1. Nb2Mo2Ge3Si5 (Amm2), neutral Si vacancy (next to 1 Ge, 3 Mo, 2 Nb and 4 Si), 36-atom cell: r2SCAN DOS within ~0.4 eV of EF 0.382 states/eV per atom
2. TaNb3As2P2 (Pmm2, #25), sulfur atom occupying a phosphorus lattice site (next to 6 Nb), S doping level: 25%: r2SCAN DOS within ~0.4 eV of EF 0.299 states/eV per atom
3. hcp indium metal (P63/mmc, #194), substitutional magnesium atom, 1 out of 36: PBE DOS within ~0.4 eV of EF 0.494 states/eV per atom
4. LaB6 (Pm-3m), neutral La interstitial, 28-atom cell: r2SCAN DOS within ~0.4 eV of EF 0.207 states/eV per atom
5. ZrSSe (P-6m2), I substituting for Se, 1 in 8: LDA DOS within ~0.4 eV of EF 0.342 states/eV per atom
6. TiVSi4 (P2/c, #13), neutral vanadium vacancy, periodic cell with 24 atoms: PBEsol DOS within ~0.4 eV of EF 0.382 states/eV per atom
7. NbMo2 (P-3m1): r2SCAN DOS within ~0.4 eV of EF 0.528 states/eV per atom
8. LiIn2 (P-3m1, #164), gallium atom occupying a lithium lattice site, Ga doping level: 25%: rSCAN (remark: doubtful: the k-mesh, or the interpolation on it, may be too coarse) DOS within ~0.4 eV of EF 0.407 states/eV per atom